Computed values

HSE06 hybrid DFT predicts that a regular Si-Si bond with added F near the interface of SiO2 on Si0.75Ge0.25(001) strained to Si (1.5 Å into the Si0.75Ge0.25 from interface 1) (remark: one site in one model; the passivant doesn't stay bonded at the defect; the defect moves or rebonds away from this site; its depth differs with its charge; not checked against measurements) has a reaction energy ΔE of passivation by atom exchange with F2 molecules, for a Fermi level in the middle of the Si0.75Ge0.25 band gap (ΔE < 0 if exothermic) of -3.54 eV and a passivation energy ΔE_pass with HF as precursor and 1/2 H2 as by-product (negative = exothermic), EF at midgap of Si0.75Ge0.25 of -0.64 eV.